Simulation summary

PBE+D3(BJ) run on InGaTe2 in P-6m2 finished: bulk modulus = 25 GPa